DFT results

Calculations on the reaction O-H* + HfCp(NMe2)3 → O-Hf(C5H5)(NMe2)2* + HNMe2 (HfCp(NMe2)3 = (cyclopentadienyl)tris(dimethylamido)hafnium) at a full inhibitor layer of 3-hexyne (bound by hexyne + H* → C6H11*; 2.5 per nm²) on a-HfO2 (6.7 OH/nm²) (1.19 nm² surface unit cell) with r²SCAN+rVV10 (remark: a surface atom is drawn up, over an unknown barrier; an unconfirmed saddle; one patch of a glass that a learned potential made) yield a reacting H···N separation at the transition state of 1.40 Å, a reacting Hf···O separation at the transition state of 2.54 Å, a reacting O···H separation at the transition state of 1.12 Å and a reacting Hf···N separation at the transition state of 2.14 Å. Calculations on the reaction N-H* + Hf(NMe2)4 → N-Hf(NMe2)3* + HNMe2 (Hf(NMe2)4 = tetrakis(dimethylamido)hafnium) at a full inhibitor layer of butylamine (bound by BuNH2 → C4H11N*; 1.7 per nm²) on amorphous Si3N4 with 4.3 NH2 and 4.3 NH per 100 Å² of surface (1.16 nm² surface unit cell) with r²SCAN+rVV10 (remark: one patch of a glass that a learned potential made; the reference layer relaxed to a lower form; the slab has a lower form) yield a TS H···N distance, shorter reacting contact of 1.30 Å, a longer reacting H–N bond distance at the saddle point of 1.31 Å, a TS Hf···N distance, shorter reacting contact of 2.28 Å and a longer reacting Hf–N bond distance at the saddle point of 2.44 Å.